Simulation summary

Ca3MgRh4N4 in I-42m; TPSS (remark: doubtful: it includes the strain energy of another functional's geometry); enthalpy of mixing ΔH_mix from the P42/mmc end members CaRhN and MgRhN: 2.404 meV per atom